formula & space group & case & theory & result \\
\hline
Pt2S2SeTe & C2/m & +0.5% uniaxial strain along [010] & rev-vdW-DF2 & volume 21.3 Å³/atom \\
monoclinic ZrTa$_{3}$Si$_{4}$ (zirconium tantalum silicide) & Pm, No. 6 & +5.4% shear deformation between [001] and [010] & DFT-PBEsol & density of states within about 0.2 eV of the Fermi level 0.473 states/eV per atom; energy relative to the unstrained cell 20.15 meV/atom; shear stress 7.741 GPa \\